r2SCAN meta-GGA gives Nb5B8F2 (P-3m1, no. 164) a spin polarisation of the current, negative for the minority spin of 0.0 %.